Compound	Space group	System	Functional	net spin moment [Bohr magnetons per atom]	experimental value
GdLaPd<sub>4</sub>	F-43m	(001) in-plane biaxial strain of +2%	DFT (PBEsol)	1.17	-
Sr2CoCr2O6	I4/mmm	-	PBE+U	0.87	-
Na5CoSO2	P4/mmm	-1.5% biaxial strain in the (001) plane	vdW-DF-cx	0.22	-
RuCo<sub>3</sub>Si<sub>4</sub>	R3	+0.5% [1-100] uniaxial strain	DFT (PBEsol)	0.10	-
LaFeO<sub>3</sub> (lanthanum orthoferrite)	R-3c	P = 12 GPa	SCAN	0.71	LaFeO3 (orthorhombic perovskite, Pnma) at ambient pressure: saturation moment per atom 0.0088 μB (single crystal, in a saturating field, weak ferromagnetic moment of canted antiferromagnet)
FeMoAs2	Pmn21	-	r2SCAN meta-GGA	0.56	-
TiFe<sub>2</sub>Co<sub>2</sub>Ni<sub>7</sub>	P-4m2	-	MS2	1.06	-
Ni	Fm-3m	-	DFT-LDA	0.63	saturation moment per atom 0.6 μB (bulk)